{"formula": "gas-phase reaction Pt(CO)3(NH3) → Pt(CO)2(NH3) + CO", "xc": "a collision-limit estimate on CCSD(T)//PBE0-D3(BJ)", "remark": "not checked against measurements; at the collision or kT/h limit", "log10 of the upper-bound first-order rate constant (s⁻¹) in the high-pressure limit at 300 °C": 13.1, "log10 of the upper-bound first-order rate constant (s⁻¹) in the high-pressure limit at 400 °C": 13.1}
{"formula": "gas-phase reaction Ti(MeCp)Me3 → Ti(MeCp)Me2 + Me", "xc": "a collision-limit estimate on r²SCAN-D4//PBE0-D3(BJ)", "remark": "not checked against measurements", "log10 of the upper-bound first-order rate constant (s⁻¹) in the high-pressure limit at 200 °C": -7.1, "log10 of the upper-bound first-order rate constant (s⁻¹) in the high-pressure limit at 300 °C": -2.6, "log10 of the upper-bound first-order rate constant (s⁻¹) in the high-pressure limit at 400 °C": 0.5}
{"formula": "gas-phase reaction AuMe(NMe3) → AuMe + NMe3", "xc": "a collision-limit estimate on PBE0-D3(BJ)", "remark": "not checked against measurements", "log10 of the upper-bound first-order rate constant (s⁻¹) in the high-pressure limit at 200 °C": 3.5, "log10 of the upper-bound first-order rate constant (s⁻¹) in the high-pressure limit at 300 °C": 6.0, "log10 of the upper-bound first-order rate constant (s⁻¹) in the high-pressure limit at 400 °C": 7.7}
{"formula": "the gas-phase reaction TeHCl → TeH + Cl", "xc": "a collision-limit estimate on PBE0-D3(BJ)", "remark": "not checked against measurements; spin-orbit coupling is treated only roughly", "log10 of the upper-bound first-order rate constant (s⁻¹) in the high-pressure limit at 200 °C": -12.1, "log10 of the upper-bound first-order rate constant (s⁻¹) in the high-pressure limit at 300 °C": -7.3, "log10 of the upper-bound first-order rate constant (s⁻¹) in the high-pressure limit at 400 °C": -4.0}
{"formula": "the gas-phase reaction HfCp(NMe2)3 → Hf(NMe2)3 + Cp", "xc": "a collision-limit estimate on ωB97M(2)//PBE0-D3(BJ)", "remark": "not checked against measurements", "log10 of the upper-bound first-order rate constant (s⁻¹) in the high-pressure limit at 200 °C": -27.9, "log10 of the upper-bound first-order rate constant (s⁻¹) in the high-pressure limit at 300 °C": -19.5, "log10 of the upper-bound first-order rate constant (s⁻¹) in the high-pressure limit at 400 °C": -13.6}
{"formula": "the gas-phase reaction SiBr → Si + Br", "xc": "a collision-limit estimate on PBE0-D3(BJ)", "remark": "not checked against measurements", "log10 of the upper-bound first-order rate constant (s⁻¹) in the high-pressure limit at 200 °C": -25.7, "log10 of the upper-bound first-order rate constant (s⁻¹) in the high-pressure limit at 300 °C": -18.6, "log10 of the upper-bound first-order rate constant (s⁻¹) in the high-pressure limit at 400 °C": -13.7}
{"formula": "gas-phase reaction Ir(C5Me5)(CO)2 → Ir(CO)2 + C5Me5", "xc": "a collision-limit estimate on PBE0-D3(BJ)", "remark": "not checked against measurements; spin-orbit coupling is treated only roughly", "log10 of the upper-bound first-order rate constant (s⁻¹) in the high-pressure limit at 200 °C": -22.2, "log10 of the upper-bound first-order rate constant (s⁻¹) in the high-pressure limit at 300 °C": -14.8, "log10 of the upper-bound first-order rate constant (s⁻¹) in the high-pressure limit at 400 °C": -9.7}
{"formula": "gas-phase reaction WCl5(OiPr) → WCl4(OiPr) + Cl", "xc": "a collision-limit estimate on PBE0-D3(BJ)", "remark": "not checked against measurements", "log10 of the upper-bound first-order rate constant (s⁻¹) in the high-pressure limit at 200 °C": -8.0, "log10 of the upper-bound first-order rate constant (s⁻¹) in the high-pressure limit at 300 °C": -3.7, "log10 of the upper-bound first-order rate constant (s⁻¹) in the high-pressure limit at 400 °C": -0.6}
{"formula": "the gas-phase reaction [La(OH)3]2 → 2 La(OH)3", "xc": "a collision-limit estimate on r²SCAN-D4//PBE0-D3(BJ)", "remark": "not checked against measurements", "log10 of the upper-bound first-order rate constant (s⁻¹) in the high-pressure limit at 200 °C": -4.0, "log10 of the upper-bound first-order rate constant (s⁻¹) in the high-pressure limit at 300 °C": 0.0, "log10 of the upper-bound first-order rate constant (s⁻¹) in the high-pressure limit at 400 °C": 2.8}
{"formula": "gas-phase reaction SnH3(SiMe3) → SnH3 + SiMe3", "xc": "a collision-limit estimate on ωB97M-V//PBE0-D3(BJ)", "remark": "not checked against measurements", "log10 of the upper-bound first-order rate constant (s⁻¹) in the high-pressure limit at 200 °C": -13.6, "log10 of the upper-bound first-order rate constant (s⁻¹) in the high-pressure limit at 300 °C": -8.1, "log10 of the upper-bound first-order rate constant (s⁻¹) in the high-pressure limit at 400 °C": -4.2}
{"formula": "gas-phase reaction GeMe3(OSiMe3) → GeMe3 + OSiMe3", "xc": "a collision-limit estimate on ωB97M-V//PBE0-D3(BJ)", "remark": "not checked against measurements", "log10 of the upper-bound first-order rate constant (s⁻¹) in the high-pressure limit at 200 °C": -31.6, "log10 of the upper-bound first-order rate constant (s⁻¹) in the high-pressure limit at 300 °C": -22.6, "log10 of the upper-bound first-order rate constant (s⁻¹) in the high-pressure limit at 400 °C": -16.4}
{"formula": "gas-phase reaction Al(SiH3)3 → Al(SiH3)2 + SiH3", "xc": "a collision-limit estimate on CCSD(T)//PBE0-D3(BJ)", "remark": "not checked against measurements", "log10 of the upper-bound first-order rate constant (s⁻¹) in the high-pressure limit at 200 °C": -13.7, "log10 of the upper-bound first-order rate constant (s⁻¹) in the high-pressure limit at 300 °C": -8.3, "log10 of the upper-bound first-order rate constant (s⁻¹) in the high-pressure limit at 400 °C": -4.6}
{"formula": "the gas-phase reaction Si(nPr)Cl3 → Si(nPr)Cl2 + Cl", "xc": "a collision-limit estimate on ωB97M(2)//PBE0-D3(BJ)", "remark": "not checked against measurements", "log10 of the upper-bound first-order rate constant (s⁻¹) in the high-pressure limit at 200 °C": -34.6, "log10 of the upper-bound first-order rate constant (s⁻¹) in the high-pressure limit at 300 °C": -25.6, "log10 of the upper-bound first-order rate constant (s⁻¹) in the high-pressure limit at 400 °C": -19.2}
{"formula": "gas-phase reaction Hf(MeCp)(OtBu)3 → Hf(MeCp)(OtBu)2 + OtBu", "xc": "a collision-limit estimate on ωB97M(2)//PBE0-D3(BJ)", "remark": "not checked against measurements", "log10 of the upper-bound first-order rate constant (s⁻¹) in the high-pressure limit at 200 °C": -33.0, "log10 of the upper-bound first-order rate constant (s⁻¹) in the high-pressure limit at 300 °C": -23.6, "log10 of the upper-bound first-order rate constant (s⁻¹) in the high-pressure limit at 400 °C": -17.0}
{"formula": "gas-phase reaction GaEt3(SMe2) → GaEt3 + Me2S", "xc": "a collision-limit estimate on ωB97M(2)//PBE0-D3(BJ)", "remark": "not checked against measurements", "log10 of the upper-bound first-order rate constant (s⁻¹) in the high-pressure limit at 200 °C": 12.0, "log10 of the upper-bound first-order rate constant (s⁻¹) in the high-pressure limit at 300 °C": 13.0}
{"formula": "the gas-phase reaction [InMe2(NEt2)]2 → 2 InMe2(NEt2)", "xc": "a collision-limit estimate on PBE0-D3(BJ)", "remark": "not checked against measurements", "log10 of the upper-bound first-order rate constant (s⁻¹) in the high-pressure limit at 200 °C": -0.9, "log10 of the upper-bound first-order rate constant (s⁻¹) in the high-pressure limit at 300 °C": 2.7, "log10 of the upper-bound first-order rate constant (s⁻¹) in the high-pressure limit at 400 °C": 5.2}
{"formula": "gas-phase reaction BiMeCl2 → BiCl2 + Me", "xc": "a collision-limit estimate on ωB97M(2)//PBE0-D3(BJ)", "remark": "not checked against measurements", "log10 of the upper-bound first-order rate constant (s⁻¹) in the high-pressure limit at 200 °C": -5.9, "log10 of the upper-bound first-order rate constant (s⁻¹) in the high-pressure limit at 300 °C": -1.8, "log10 of the upper-bound first-order rate constant (s⁻¹) in the high-pressure limit at 400 °C": 1.1}
{"formula": "gas-phase reaction AlMe3(NMe3) → AlMe3 + NMe3", "xc": "a collision-limit estimate on r²SCAN-D4//PBE0-D3(BJ)", "remark": "not checked against measurements", "log10 of the upper-bound first-order rate constant (s⁻¹) in the high-pressure limit at 200 °C": 6.3, "log10 of the upper-bound first-order rate constant (s⁻¹) in the high-pressure limit at 300 °C": 8.4, "log10 of the upper-bound first-order rate constant (s⁻¹) in the high-pressure limit at 400 °C": 9.8}
{"formula": "gas-phase reaction SiH2Br2 → SiH2Br + Br", "xc": "a collision-limit estimate on ωB97M-V//PBE0-D3(BJ)", "remark": "not checked against measurements", "log10 of the upper-bound first-order rate constant (s⁻¹) in the high-pressure limit at 200 °C": -25.0, "log10 of the upper-bound first-order rate constant (s⁻¹) in the high-pressure limit at 300 °C": -17.7, "log10 of the upper-bound first-order rate constant (s⁻¹) in the high-pressure limit at 400 °C": -12.5}
{"formula": "gas-phase reaction Cu(hfac)(N2) → Cu(hfac) + N2", "case": "hfac: hexafluoroacetylacetonato", "xc": "a collision-limit estimate on ωB97M-V//PBE0-D3(BJ)", "remark": "not checked against measurements", "log10 of the upper-bound first-order rate constant (s⁻¹) in the high-pressure limit at 200 °C": 9.7, "log10 of the upper-bound first-order rate constant (s⁻¹) in the high-pressure limit at 300 °C": 11.0, "log10 of the upper-bound first-order rate constant (s⁻¹) in the high-pressure limit at 400 °C": 11.9}
{"formula": "gas-phase reaction GeH3Me → GeH2Me + H", "xc": "a collision-limit estimate on ωB97M(2)//PBE0-D3(BJ)", "remark": "not checked against measurements", "log10 of the upper-bound first-order rate constant (s⁻¹) in the high-pressure limit at 200 °C": -22.2, "log10 of the upper-bound first-order rate constant (s⁻¹) in the high-pressure limit at 300 °C": -15.3, "log10 of the upper-bound first-order rate constant (s⁻¹) in the high-pressure limit at 400 °C": -10.4}
{"formula": "gas-phase reaction [ZnHMe]2 → 2 ZnHMe", "xc": "a collision-limit estimate on ωB97M-V//PBE0-D3(BJ)", "remark": "not checked against measurements; at the collision or kT/h limit", "log10 of the upper-bound first-order rate constant (s⁻¹) in the high-pressure limit at 300 °C": 13.1}
{"formula": "gas-phase reaction Sc(nPr)3 → Sc(nPr)2 + nPr", "xc": "a collision-limit estimate on r²SCAN-D4//PBE0-D3(BJ)", "remark": "not checked against measurements", "log10 of the upper-bound first-order rate constant (s⁻¹) in the high-pressure limit at 200 °C": -9.6, "log10 of the upper-bound first-order rate constant (s⁻¹) in the high-pressure limit at 300 °C": -4.4, "log10 of the upper-bound first-order rate constant (s⁻¹) in the high-pressure limit at 400 °C": -0.7}
{"formula": "the gas-phase reaction Cu(hfac)(PMe3) → Cu(hfac) + PMe3", "case": "hfac: hexafluoroacetylacetonato", "xc": "a collision-limit estimate on CCSD(T)//PBE0-D3(BJ)", "remark": "not checked against measurements", "log10 of the upper-bound first-order rate constant (s⁻¹) in the high-pressure limit at 200 °C": -3.7, "log10 of the upper-bound first-order rate constant (s⁻¹) in the high-pressure limit at 300 °C": 0.1, "log10 of the upper-bound first-order rate constant (s⁻¹) in the high-pressure limit at 400 °C": 2.8}